{"compound": "(001)-oriented Au3AsSe4 surface", "space_group": "I-42m", "method": "r2SCAN+D4", "work function φ [eV]": 5.15}
{"compound": "LiBa4YIr2O12", "space_group": "R-3m", "method": "r²SCAN", "heat of formation [eV/atom]": -2.37}
{"compound": "Ta2O6(NO)", "space_group": "P4mm", "method": "r2SCAN+rVV10", "volume per atom [Å3/atom]": 12.4}
{"compound": "ZnMoN2", "space_group": "R3m", "method": "r²SCAN", "ρ_calc [g cm⁻³]": 7.53, "cohesive energy [eV/atom]": 4.60}
{"compound": "LaZnSiSb", "space_group": "Cmm2", "method": "r2SCAN+rVV10", "ρ_calc [g cm⁻³]": 6.20, "signed distance to the hull of all other phases (positive above) [meV atom⁻¹]": 93, "cohesive energy [eV/atom]": 4.06, "N(E_F) [per eV per atom]": 0.24}
{"compound": "Ba3RuNb4O15", "space_group": "P4/mbm", "system": "double counting: following, bands: pbesol, kelvin: 600", "method": "PBEsol+DMFT at 600 K, paramagnetic", "gap in the paramagnetic DMFT spectral function [eV]": 0.0, "largest screened local moment along one axis from paramagnetic DMFT [Bohr magnetons]": 1.32, "largest equal-time local moment ⟨m_z²⟩^(1/2) from dynamical mean-field theory (DMFT) [Bohr magnetons]": 1.87}
{"compound": "(10-11)-oriented Ni3ZnAs2 surface", "space_group": "P6/mmm", "system": "spin polarisation off", "method": "r²SCAN", "surface energy [J/m^2]": 0.81}
{"compound": "Ti2FeNi3ZnSn", "space_group": "R3m", "system": "double counting: fixed, bands: pbesol, kelvin: 600", "method": "PBEsol+DMFT at 600 K with a fixed double counting, paramagnetic", "gap in the paramagnetic DMFT spectral function [eV]": 0.0, "m*/m_band (DMFT)": 1.68, "linear specific-heat coefficient γ (DMFT, per f.u.) [mJ/(mol K²)]": 23.4, "largest screened local moment along one axis from paramagnetic DMFT [Bohr magnetons]": 0.87, "largest equal-time local moment ⟨m_z²⟩^(1/2) from dynamical mean-field theory (DMFT) [Bohr magnetons]": 1.88}